Computed values

| formula | space group | case | method | calculated band gap [eV] | expt. |
|---|---|---|---|---|---|
| antifluorite Mg2Ge | Fm-3m | (111) in-plane biaxial strain of +2% | vdW-DF2 | 0.2 | unstrained Mg2Ge (antifluorite, Fm-3m): band gap 0.54 eV (298 K, indirect) |